First-principles data

HfVP (Pnma, #62) (r²SCAN geometry, b < a < c setting) was studied in PBEsol + Boltzmann transport with a constant relaxation time (remark: the same calculation in r2SCAN missed its lab check on Hall coefficients for a constant mean free path; a component's sign depends on the scattering that is assumed), where its ordinary R_H (B ∥ a, B → 0, 295 K) equals -0.418 ×10⁻¹⁰ m³/C, its normal Hall coefficient at 295 K (low field along b, negative for n-type conduction) equals -1.70 ×10⁻¹⁰ m³/C, its low-field ordinary Hall coeff. (295 K, B ∥ c, n-type negative) equals -5.78 ×10⁻¹⁰ m³/C and its directional mean of the ordinary Hall coefficient for ω_cτ ≪ 1 at 295 K (R_H < 0 for electrons) equals -2.63 ×10⁻¹⁰ m³/C.
Within PBEsol + Boltzmann transport with a constant mean free path, Rh3Bi2S2 (C2/m) (r2SCAN structure, axes c < b < a) (remark: the same calculation in r2SCAN missed its lab check; a component's sign depends on the scattering that is assumed; so anisotropic that a polycrystal's value can lie far from the mean) is found to have a directional mean of the ordinary Hall coefficient for ω_cτ ≪ 1 at 295 K (R_H < 0 for electrons) of -3.45 ×10⁻¹⁰ m³/C.
Os (P63/mmc) (r2SCAN structure) was studied in LAK + Boltzmann transport with a constant mean free path (remark: the same calculation in r2SCAN missed its lab check; the mean Hall coefficient's sign depends on the scattering that is assumed), where its ordinary R_H (B ∥ a, B → 0, 295 K) equals 0.089 ×10⁻¹⁰ m³/C, its low-field ordinary Hall coeff. (295 K, B ∥ c, n-type negative) equals -0.576 ×10⁻¹⁰ m³/C and its directional mean of the ordinary Hall coefficient for ω_cτ ≪ 1 at 295 K (R_H < 0 for electrons) equals -0.133 ×10⁻¹⁰ m³/C.
Within LAK + Boltzmann transport with a constant mean free path, inverse perovskite Sc3AlC (crystal structure from r2SCAN) (remark: the same calculation in r2SCAN missed its lab check) is found to have an ordinary Hall effect (OHE) coefficient at 295 K (weak field, negative for electrons) of -94.7 ×10⁻¹⁰ m³/C.
LaPt2B (P6222, #180) (crystal structure from r2SCAN) was studied in HSE06 + Boltzmann transport with a constant relaxation time (remark: the same calculation in r2SCAN missed its lab check on Hall coefficients for a constant mean free path; a component's sign depends on the scattering that is assumed), where its ordinary R_H (B ∥ a, B → 0, 295 K) equals -8.77 ×10⁻¹⁰ m³/C, its low-field ordinary Hall coeff. (295 K, B ∥ c, n-type negative) equals -29.8 ×10⁻¹⁰ m³/C and its directional mean of the ordinary Hall coefficient for ω_cτ ≪ 1 at 295 K (R_H < 0 for electrons) equals -15.8 ×10⁻¹⁰ m³/C.
Within r2SCAN with spin–orbit coupling + Boltzmann transport with a constant mean free path, Zr2Ni3Si4 (Cmce, #64) (r²SCAN meta-GGA geometry, axes labelled b, c, a from longest to shortest) (remark: the same calculation in r2SCAN missed its lab check; a component's sign depends on the scattering that is assumed; so anisotropic that a polycrystal's value can lie far from the mean) is found to have an ordinary R_H (B ∥ a, B → 0, 295 K) of 7.86 ×10⁻¹⁰ m³/C, a normal Hall coefficient at 295 K (low field along b, negative for n-type conduction) of 2.46 ×10⁻¹⁰ m³/C, a low-field ordinary Hall coeff. (295 K, B ∥ c, n-type negative) of -0.769 ×10⁻¹⁰ m³/C and a directional mean of the ordinary Hall coefficient for ω_cτ ≪ 1 at 295 K (R_H < 0 for electrons) of 3.18 ×10⁻¹⁰ m³/C.
CaCdPb (P-62m, #189) (crystal structure from r2SCAN) was studied in HSE06 + Boltzmann transport with a constant relaxation time (remark: the same calculation in r2SCAN missed its lab check on Hall coefficients for a constant mean free path; a component's sign depends on the scattering that is assumed), where its ordinary R_H (B ∥ a, B → 0, 295 K) equals -9.24 ×10⁻¹⁰ m³/C, its low-field ordinary Hall coeff. (295 K, B ∥ c, n-type negative) equals 0.228 ×10⁻¹⁰ m³/C and its directional mean of the ordinary Hall coefficient for ω_cτ ≪ 1 at 295 K (R_H < 0 for electrons) equals -6.09 ×10⁻¹⁰ m³/C.
Within LAK + Boltzmann transport with a constant mean free path, Pd5InSe (P4/mmm, #123) (crystal structure from r2SCAN) (remark: the same calculation in r2SCAN missed its lab check) is found to have an ordinary R_H (B ∥ a, B → 0, 295 K) of -8.78 ×10⁻¹⁰ m³/C, a low-field ordinary Hall coeff. (295 K, B ∥ c, n-type negative) of -0.690 ×10⁻¹⁰ m³/C and a directional mean of the ordinary Hall coefficient for ω_cτ ≪ 1 at 295 K (R_H < 0 for electrons) of -6.08 ×10⁻¹⁰ m³/C.
Within HSE06 + Boltzmann transport with a constant relaxation time, CaNi2Zn3 (P6/mmm, #191) (crystal structure from r2SCAN) (remark: the same calculation in r2SCAN missed its lab check on Hall coefficients for a constant mean free path; may not be converged; so anisotropic that a polycrystal's value can lie far from the mean) is found to have an ordinary R_H (B ∥ a, B → 0, 295 K) of 0.871 ×10⁻¹⁰ m³/C, a low-field ordinary Hall coeff. (295 K, B ∥ c, n-type negative) of 2.75 ×10⁻¹⁰ m³/C and a directional mean of the ordinary Hall coefficient for ω_cτ ≪ 1 at 295 K (R_H < 0 for electrons) of 1.50 ×10⁻¹⁰ m³/C.
Within r2SCAN + Boltzmann transport with a constant relaxation time, Ag2BiO3 (Pnna, #52) (r2SCAN-optimized geometry with lattice parameters a < b < c) (remark: this method missed its lab check on Hall coefficients for a constant mean free path; its Fermi surface is small, so slight doping could change this greatly; so anisotropic that a polycrystal's value can lie far from the mean) is found to have an ordinary R_H (B ∥ a, B → 0, 295 K) of -394 ×10⁻¹⁰ m³/C, a normal Hall coefficient at 295 K (low field along b, negative for n-type conduction) of -243 ×10⁻¹⁰ m³/C, a low-field ordinary Hall coeff. (295 K, B ∥ c, n-type negative) of 157 ×10⁻¹⁰ m³/C and a directional mean of the ordinary Hall coefficient for ω_cτ ≪ 1 at 295 K (R_H < 0 for electrons) of -160 ×10⁻¹⁰ m³/C.
HfNi2Si2 (I4/mmm, #139) (crystal structure from r2SCAN) was studied in LAK + Boltzmann transport with a constant mean free path (remark: the same calculation in r2SCAN missed its lab check), where its ordinary R_H (B ∥ a, B → 0, 295 K) equals 1.03 ×10⁻¹⁰ m³/C, its low-field ordinary Hall coeff. (295 K, B ∥ c, n-type negative) equals 0.185 ×10⁻¹⁰ m³/C and its directional mean of the ordinary Hall coefficient for ω_cτ ≪ 1 at 295 K (R_H < 0 for electrons) equals 0.749 ×10⁻¹⁰ m³/C.
Within PBEsol + Boltzmann transport with a constant relaxation time, Zr3Al (Pm-3m) (r2SCAN structure) (remark: the same calculation in r2SCAN missed its lab check on Hall coefficients for a constant mean free path; the mean Hall coefficient's sign depends on the scattering that is assumed) is found to have an ordinary Hall effect (OHE) coefficient at 295 K (weak field, negative for electrons) of 1.08 ×10⁻¹⁰ m³/C.
Within r2SCAN with spin–orbit coupling + Boltzmann transport with a constant mean free path, NbNiSi (Pnma, #62) (r²SCAN geometry, b < a < c setting) (remark: the same calculation in r2SCAN missed its lab check; a component's sign depends on the scattering that is assumed) is found to have an ordinary R_H (B ∥ a, B → 0, 295 K) of 1.28 ×10⁻¹⁰ m³/C, a normal Hall coefficient at 295 K (low field along b, negative for n-type conduction) of -1.76 ×10⁻¹⁰ m³/C, a low-field ordinary Hall coeff. (295 K, B ∥ c, n-type negative) of -4.28 ×10⁻¹⁰ m³/C and a directional mean of the ordinary Hall coefficient for ω_cτ ≪ 1 at 295 K (R_H < 0 for electrons) of -1.58 ×10⁻¹⁰ m³/C.
Within r2SCAN + Boltzmann transport with a constant mean free path, La3Ga (Pm-3m, #221) (crystal structure from r2SCAN) (remark: this method missed its lab check; the lattice has imaginary phonons at 295 K in one or more functionals) is found to have an ordinary Hall effect (OHE) coefficient at 295 K (weak field, negative for electrons) of -1.51 ×10⁻¹⁰ m³/C.
AuCu3-type LaPb3 was studied in PBEsol + Boltzmann transport with electron-phonon scattering (remark: the same calculation in r2SCAN missed its lab check on Hall coefficients for a constant mean free path; may not be converged), where its ordinary Hall effect (OHE) coefficient at 295 K (weak field, negative for electrons) equals 0.048 ×10⁻¹⁰ m³/C.
Within LAK + Boltzmann transport with a constant relaxation time, Lu3NiGa5 (P-62m, #189) (crystal structure from r2SCAN) (remark: the same calculation in r2SCAN missed its lab check on Hall coefficients for a constant mean free path; the mean Hall coefficient's sign depends on the scattering that is assumed) is found to have an ordinary R_H (B ∥ a, B → 0, 295 K) of 6.37 ×10⁻¹⁰ m³/C, a low-field ordinary Hall coeff. (295 K, B ∥ c, n-type negative) of -1.66 ×10⁻¹⁰ m³/C and a directional mean of the ordinary Hall coefficient for ω_cτ ≪ 1 at 295 K (R_H < 0 for electrons) of 3.70 ×10⁻¹⁰ m³/C.
CaBe2Ge2-type SrPd2Sb2 (crystal structure from r2SCAN) was studied in HSE06 + Boltzmann transport with a constant mean free path (remark: the same calculation in r2SCAN missed its lab check; so anisotropic that a polycrystal's value can lie far from the mean), where its ordinary R_H (B ∥ a, B → 0, 295 K) equals 1.95 ×10⁻¹⁰ m³/C, its low-field ordinary Hall coeff. (295 K, B ∥ c, n-type negative) equals -1.92 ×10⁻¹⁰ m³/C and its directional mean of the ordinary Hall coefficient for ω_cτ ≪ 1 at 295 K (R_H < 0 for electrons) equals 0.662 ×10⁻¹⁰ m³/C.
Within HSE06 + Boltzmann transport with a constant mean free path, La7Os4C9 (C2/m, #12) (crystal structure from r²SCAN, cell edges b, c, a in order of increasing length) (remark: the same calculation in r2SCAN missed its lab check) is found to have a directional mean of the ordinary Hall coefficient for ω_cτ ≪ 1 at 295 K (R_H < 0 for electrons) of 8.93 ×10⁻¹⁰ m³/C.
Lu2NiSn6 (Cmmm, #65) (r²SCAN meta-GGA geometry, axes labelled b, c, a from longest to shortest) was studied in r2SCAN + Boltzmann transport with a constant mean free path (remark: this method missed its lab check; a component's sign depends on the scattering that is assumed; so anisotropic that a polycrystal's value can lie far from the mean), where its ordinary R_H (B ∥ a, B → 0, 295 K) equals 5.50 ×10⁻¹⁰ m³/C, its normal Hall coefficient at 295 K (low field along b, negative for n-type conduction) equals 1.69 ×10⁻¹⁰ m³/C, its low-field ordinary Hall coeff. (295 K, B ∥ c, n-type negative) equals 4.13 ×10⁻¹⁰ m³/C and its directional mean of the ordinary Hall coefficient for ω_cτ ≪ 1 at 295 K (R_H < 0 for electrons) equals 3.77 ×10⁻¹⁰ m³/C.
BaPt5 (P6/mmm) (r2SCAN structure) was studied in r2SCAN with spin–orbit coupling + Boltzmann transport with a constant relaxation time (remark: the same calculation in r2SCAN missed its lab check on Hall coefficients for a constant mean free path; the mean Hall coefficient's sign depends on the scattering that is assumed; may not be converged), where its ordinary R_H (B ∥ a, B → 0, 295 K) equals 0.125 ×10⁻¹⁰ m³/C, its low-field ordinary Hall coeff. (295 K, B ∥ c, n-type negative) equals 2.38 ×10⁻¹⁰ m³/C and its directional mean of the ordinary Hall coefficient for ω_cτ ≪ 1 at 295 K (R_H < 0 for electrons) equals 0.877 ×10⁻¹⁰ m³/C.
Cu (Fm-3m) was studied in RPBE + Boltzmann transport with electron-phonon scattering (remark: the same calculation in r2SCAN missed its lab check on Hall coefficients for a constant mean free path), where its ordinary Hall effect (OHE) coefficient at 295 K (weak field, negative for electrons) equals -0.477 ×10⁻¹⁰ m³/C and its phonon-limited Hall mobility μ_H at 295 K equals 26 cm²/(V s).
LaRu4B4 (P42/n, #86) (crystal structure from r2SCAN) was studied in HSE06 + Boltzmann transport with a constant mean free path (remark: the same calculation in r2SCAN missed its lab check), where its ordinary R_H (B ∥ a, B → 0, 295 K) equals 7.02 ×10⁻¹⁰ m³/C, its low-field ordinary Hall coeff. (295 K, B ∥ c, n-type negative) equals 5.72 ×10⁻¹⁰ m³/C and its directional mean of the ordinary Hall coefficient for ω_cτ ≪ 1 at 295 K (R_H < 0 for electrons) equals 6.59 ×10⁻¹⁰ m³/C.
theta-CuGa2 (P4/mmm) (r2SCAN structure) was studied in LAK + Boltzmann transport with a constant mean free path (remark: the same calculation in r2SCAN missed its lab check; a component's sign depends on the scattering that is assumed), where its ordinary R_H (B ∥ a, B → 0, 295 K) equals -0.433 ×10⁻¹⁰ m³/C, its low-field ordinary Hall coeff. (295 K, B ∥ c, n-type negative) equals 0.719 ×10⁻¹⁰ m³/C and its directional mean of the ordinary Hall coefficient for ω_cτ ≪ 1 at 295 K (R_H < 0 for electrons) equals -0.049 ×10⁻¹⁰ m³/C.
Within r2SCAN + Boltzmann transport with electron-phonon scattering, HfVSi (P4/nmm, #129) (remark: this method missed its lab check on Hall coefficients for a constant mean free path; so anisotropic that a polycrystal's value can lie far from the mean) is found to have an ordinary R_H (B ∥ a, B → 0, 295 K) of 2.91 ×10⁻¹⁰ m³/C, a low-field ordinary Hall coeff. (295 K, B ∥ c, n-type negative) of 1.04 ×10⁻¹⁰ m³/C, a directional mean of the ordinary Hall coefficient for ω_cτ ≪ 1 at 295 K (R_H < 0 for electrons) of 2.28 ×10⁻¹⁰ m³/C and a μ_Hall (295 K, e-ph scattering only, from direction-averaged quantities) of 15 cm²/(V s).
Cr3Si-type Nb3Pt (crystal structure from r2SCAN) was studied in LAK + Boltzmann transport with a constant mean free path (remark: the same calculation in r2SCAN missed its lab check; the lattice has imaginary phonons at 295 K in one or more functionals; the mean Hall coefficient's sign depends on the scattering that is assumed), where its ordinary Hall effect (OHE) coefficient at 295 K (weak field, negative for electrons) equals -1.18 ×10⁻¹⁰ m³/C.
Li2PdIn (F-43m) (r2SCAN structure) was studied in r2SCAN + Boltzmann transport with a constant relaxation time (remark: this method missed its lab check on Hall coefficients for a constant mean free path; the mean Hall coefficient's sign depends on the scattering that is assumed), where its ordinary Hall effect (OHE) coefficient at 295 K (weak field, negative for electrons) equals 0.625 ×10⁻¹⁰ m³/C.
La2MgCu2 (P4/mbm) (r2SCAN structure) was studied in r2SCAN + Boltzmann transport with a constant relaxation time (remark: this method missed its lab check on Hall coefficients for a constant mean free path), where its ordinary R_H (B ∥ a, B → 0, 295 K) equals -4.28 ×10⁻¹⁰ m³/C, its low-field ordinary Hall coeff. (295 K, B ∥ c, n-type negative) equals -3.10 ×10⁻¹⁰ m³/C and its directional mean of the ordinary Hall coefficient for ω_cτ ≪ 1 at 295 K (R_H < 0 for electrons) equals -3.89 ×10⁻¹⁰ m³/C.
ScIr3Si7 (R-3c, #167) (crystal structure from r2SCAN) was studied in r2SCAN with spin–orbit coupling + Boltzmann transport with a constant relaxation time (remark: the same calculation in r2SCAN missed its lab check on Hall coefficients for a constant mean free path; its Fermi surface is small, so slight doping could change this greatly; the mean Hall coefficient's sign depends on the scattering that is assumed), where its ordinary R_H (B ∥ a, B → 0, 295 K) equals 154 ×10⁻¹⁰ m³/C, its low-field ordinary Hall coeff. (295 K, B ∥ c, n-type negative) equals 21.9 ×10⁻¹⁰ m³/C and its directional mean of the ordinary Hall coefficient for ω_cτ ≪ 1 at 295 K (R_H < 0 for electrons) equals 110 ×10⁻¹⁰ m³/C.
Within PBEsol + Boltzmann transport with a constant mean free path, C14 YOs2 (P63/mmc, #194) (crystal structure from r2SCAN) (remark: the same calculation in r2SCAN missed its lab check; a component's sign depends on the scattering that is assumed) is found to have an ordinary R_H (B ∥ a, B → 0, 295 K) of 1.13 ×10⁻¹⁰ m³/C, a low-field ordinary Hall coeff. (295 K, B ∥ c, n-type negative) of 1.96 ×10⁻¹⁰ m³/C and a directional mean of the ordinary Hall coefficient for ω_cτ ≪ 1 at 295 K (R_H < 0 for electrons) of 1.41 ×10⁻¹⁰ m³/C.
Within PBEsol + Boltzmann transport with a constant relaxation time, LaMgGa (P-62m, #189) (crystal structure from r2SCAN) (remark: the same calculation in r2SCAN missed its lab check on Hall coefficients for a constant mean free path; so anisotropic that a polycrystal's value can lie far from the mean) is found to have an ordinary R_H (B ∥ a, B → 0, 295 K) of -49.7 ×10⁻¹⁰ m³/C, a low-field ordinary Hall coeff. (295 K, B ∥ c, n-type negative) of 82.9 ×10⁻¹⁰ m³/C and a directional mean of the ordinary Hall coefficient for ω_cτ ≪ 1 at 295 K (R_H < 0 for electrons) of -5.51 ×10⁻¹⁰ m³/C.
CrB-type vanadium monoboride (Cmcm, #63) (r2SCAN cell and atomic positions, with b > a > c) was studied in LAK + Boltzmann transport with a constant relaxation time (remark: the same calculation in r2SCAN missed its lab check on Hall coefficients for a constant mean free path), where its ordinary R_H (B ∥ a, B → 0, 295 K) equals -6.91 ×10⁻¹⁰ m³/C, its normal Hall coefficient at 295 K (low field along b, negative for n-type conduction) equals -3.45 ×10⁻¹⁰ m³/C, its low-field ordinary Hall coeff. (295 K, B ∥ c, n-type negative) equals -10.8 ×10⁻¹⁰ m³/C and its directional mean of the ordinary Hall coefficient for ω_cτ ≪ 1 at 295 K (R_H < 0 for electrons) equals -7.04 ×10⁻¹⁰ m³/C.
Within PBEsol + Boltzmann transport with a constant relaxation time, RbHg2 (Imma) (r2SCAN structure, axes a < b < c) (remark: the same calculation in r2SCAN missed its lab check on Hall coefficients for a constant mean free path) is found to have an ordinary R_H (B ∥ a, B → 0, 295 K) of -5.67 ×10⁻¹⁰ m³/C, a normal Hall coefficient at 295 K (low field along b, negative for n-type conduction) of -5.18 ×10⁻¹⁰ m³/C, a low-field ordinary Hall coeff. (295 K, B ∥ c, n-type negative) of -3.08 ×10⁻¹⁰ m³/C and a directional mean of the ordinary Hall coefficient for ω_cτ ≪ 1 at 295 K (R_H < 0 for electrons) of -4.64 ×10⁻¹⁰ m³/C.